Computed values

crystal & space group & case & method & remark & result & experiment \\
\hline
GaN & R$\bar{3}$m, #166 & - & GGA-PBEsol & - & calculated smallest direct gap 1.150 eV & GaN (wurtzite, P63mc): band gap 3.42 eV \\
FeCo$_2$CSn & P4/mmm, #123 & +3.38% shear, axes [001] and [110] & GGA-PBEsol & - & density of states within about 0.2 eV of the Fermi level 0.852 states/eV per atom; spin polarisation near the Fermi level -1.19 %; largest spin moment on one atom 1.118 μB & - \\
PtSeTe & P3m1, #156 & - & GGA-PBE & - & density of states within about 0.2 eV of the Fermi level 0.335 states/eV per atom; mean Fermi velocity 5.386 10⁵ m/s & - \\
SrCaO$_2$ & R$\bar{3}$m, #166 & - & SevenNet-l3i5 (machine-learned potential) & - & bulk modulus 90 GPa & - \\
Sn$_4$Hf$_3$GeN$_8$ & Pm, #6 & +1% (100) biaxial strain, out-of-plane dimension fixed & GGA-PBE & - & hole mass (harmonic mean over directions) 0.645 m_e & - \\
WMoTe$_4$ & P$\bar{3}$m1, #164 & +1% strain applied along the [0001] axis & rev-vdW-DF2 & - & mean transverse strain -0.068 % & - \\
Ru$_2$CoPdSi$_8$ & R$\bar{3}$m, #166 & - & LDA & doubtful: it includes the strain energy of another functional's geometry & formation energy -0.38 eV/atom & - \\
Hf$_3$Ru$_2$CoAs$_3$ & Amm2, #38 & (001) biaxial strain, ε = -0.75% & GGA-PBE & - & volume 15.8 Å³/atom & - \\